Formula, Symmetry, Theory, Remark, Result
Mn3La2BaO9, "P-3c1, no. 165", hybrid DFT (HSE06), -, sizes of the largest moments within atomic spheres (Mn) 3.34 μB
PtIr3, "P4/mmm, no. 123", DFT (r2SCAN), -, volume 14.5 Å³ per atom
Na3LaMn3O15As3, "P63/m, no. 176", r2SCAN+U, -, "electrons per atom (filled shells, As 4s) 0.5; band centre from the valence band top (filled shells, As 4s) -9.59 eV; electrons per atom (filled shells, As 4p) 1.2; band centre from the valence band top (filled shells, As 4p) -5.94 eV; electrons per atom (filled shells, O 2p) 5.0; band centre from the valence band top (filled shells, O 2p) -3.56 eV"
PtCo3, "Pmm2, no. 25", DFT (r2SCAN), -, interband ε2 (0.5 eV) 74; interband ε2 (0.75 eV) 42; interband ε2 (1 eV) 37; interband ε2 (1.25 eV) 43; interband ε2 (1.5 eV) 46; interband ε2 (2 eV) 35
WMgRa2O6, "Fm-3m, no. 225", r2SCAN shifted to the HSE06 gap, -, refractive index at long wavelengths 2.10; electronic permittivity 4.40; refractive index at 589 nm 2.15; Abbe number 28; onset of direct absorption at 1 per μm 4.67 eV; calculated onset above band gap 0.30 eV
SnCaSeS, "Pmm2, no. 25", r2SCAN+rVV10, -, "band centre from the valence band top (filled shells, S 3p) -3.85 eV"
Ba2HIO6, Cm, r2SCAN+SOC, -, valence spin splitting 0.00 meV; conduction spin splitting 0.00 meV
GaLaTe2, "R-3m, no. 166", r2SCAN+rVV10, -, field gradient Vzz (La) 0.111 ×10²¹ V/m²; field gradient's asymmetry (La) 0.00; quadrupole coupling size (La) 0.555 MHz; highest NQR line (La) 0.119 MHz; field gradient Vzz (Ga) 0.39 ×10²¹ V/m²; field gradient's asymmetry (Ga) 0.00
CaMgAuGa, Amm2, DFT (r2SCAN), -, plasma frequency 4.25 eV; rms Fermi velocity 6.51 ×10⁵ m/s; resistivity times mean free path 18.9 ×10⁻¹⁶ Ω m²; lowest plasma frequency 3.74 eV; highest plasma frequency 4.51 eV; resistivity times mean free path along best axis 16.8 ×10⁻¹⁶ Ω m²
RbCaAsO4, Cmcm, DFT (r2SCAN), -, electron density of states mass 0.46 m_e; effective density of conduction states at 300 K 7.9e+18 per cm³; distance to the next conduction band 1.68 eV; hole mass 3.2 m_e; hole density of states mass 10 m_e; effective density of valence states at 300 K 8.2e+20 per cm³
Cs2SbI5, "I4mm, no. 107", r2SCAN+rVV10, -, electron density of states mass 1.7 m_e; effective density of conduction states at 300 K 5.6e+19 per cm³; distance to the next conduction band 0.66 eV; hole mass 1.7 m_e; hole density of states mass 4.2 m_e; effective density of valence states at 300 K 2.2e+20 per cm³
Sn2MgSc, "P4/mmm, no. 123", DFT (r2SCAN), -, states at the Fermi level 0.54 per eV per atom
CrMoW2, "P4/mmm, no. 123", DFT (r2SCAN), -, mean Bader charge (W) -0.15 e; mean Bader charge (Mo) 0.02 e; mean Bader charge (Cr) 0.27 e
RbNH2SO3, "Pbca, no. 61", DFT (r2SCAN), -, electron density of states mass 0.51 m_e; effective density of conduction states at 300 K 9.1e+18 per cm³; distance to the next conduction band 0.60 eV; hole mass 8.6 m_e; hole density of states mass 9.7 m_e; effective density of valence states at 300 K 7.6e+20 per cm³
Cs3SrCa2F9, P-3m1, DFT (r2SCAN), -, nearest neighbours (Ca–F) 2.24 Å; nearest neighbours (Sr–F) 2.39 Å; nearest neighbours (Cs–F) 3.23 Å
GaZn2Ir, "P63/mmc, no. 194", DFT (r2SCAN), -, states at the Fermi level 0.46 per eV per atom
MgCoMn3O8, R-3m, r2SCAN+U, -, magnetisation 0.49 T
LaBaAs2Se6, "P21/c, no. 14", r2SCAN+rVV10, -, nearest neighbours (As–Se) 2.39 Å; nearest neighbours (Se–Se) 2.47 Å; nearest neighbours (La–Se) 3.01 Å; nearest neighbours (Ba–Se) 3.24 Å
C7H12O4, "P-1, no. 2", r2SCAN+SOC, -, valence spin splitting 0.00 meV; valence spin splitting coefficient α 0.00 eV Å; conduction spin splitting 0.00 meV; conduction spin splitting coefficient α 0.00 eV Å
ZrCu2TeSeS, "C2/m, no. 12", DFT (r2SCAN), -, field gradient Vzz (Se) -10.7 ×10²¹ V/m²; field gradient's asymmetry (Se) 0.35; field gradient Vzz (S) 5.00 ×10²¹ V/m²; field gradient's asymmetry (S) 0.51; quadrupole coupling size (S) 8.39 MHz; highest NQR line (S) 4.38 MHz
Au2IrSr6, "Pnnm, no. 58", DFT (r2SCAN), -, states at the Fermi level per eV per atom of its element (Sr 4d) 0.47; states at the Fermi level per eV per atom of its element (Ir 5d) 0.12; states at the Fermi level per eV per atom of its element (Au 5d) 0.017
Ti3CSb, Cmcm, DFT (r2SCAN), -, reflectance (450 nm) 41 %; reflectance (550 nm) 45 %; reflectance (633 nm) 48 %; reflectance (650 nm) 49 %
Pt3Ni, "Pmmn, no. 59", DFT (r2SCAN), -, site moments (Ni) 1.03 μB
C11H18CdO10, "P-1, no. 2", r2SCAN+rVV10, -, mean Bader charge (Cd) 1.41 e; mean Bader charge (H) 0.32 e; mean Bader charge (C) 0.48 e; mean Bader charge (O) -1.24 e
Al4CuPdCa2, "Amm2, no. 38", DFT (r2SCAN), "metallic, and in good metals electrons carry most of the heat", electronic thermal conductivity by Wiedemann Franz at 300 K 41 W/(m K); bulk over shear modulus 1.39; longitudinal sound speed 5.58 km/s; transverse sound speed 3.38 km/s; mean sound speed 3.74 km/s; Debye temperature 413 K; minimum lattice thermal conductivity 0.95 W/(m K)
CuPtFe, "P21/m, no. 11", DFT (r2SCAN), -, plasma frequency 5.48 eV; rms Fermi velocity 5.61 ×10⁵ m/s; resistivity times mean free path 11.6 ×10⁻¹⁶ Ω m²; lowest plasma frequency 5.37 eV; highest plasma frequency 5.69 eV; resistivity times mean free path along best axis 10.9 ×10⁻¹⁶ Ω m²
SnIn3Br5, "P212121, no. 19", r2SCAN+rVV10, -, electron mass (along b) 0.67 m_e; electron mass (along c) 0.73 m_e; electron mass (along a) 0.79 m_e
ZnCuAs2O7, "P21/c, no. 14", DFT (r2SCAN), -, electron mass (along b) 3.8 m_e; electron mass (at 4° from [10−1]) 33 m_e
ordered KGa0.5Al0.5F3, "R-3, no. 148", r2SCAN shifted to the HSE06 gap, -, refractive index at 589 nm (across c) 1.55; refractive index at 589 nm (along c) 1.56
NbUNa2O6, "P4mm, no. 99", r2SCAN+U, -, mean Bader charge (Na) 0.90 e; mean Bader charge (U) 2.85 e; mean Bader charge (Nb) 2.84 e; mean Bader charge (O) -1.25 e
SrMnO3, Pm-3m, r2SCAN+U, -, electron effective mass 0.39 electron masses
LuLiSe2, "R-3m, no. 166", DFT (r2SCAN), -, nearest neighbours (Lu–Se) 2.80 Å; nearest neighbours (Li–Se) 2.82 Å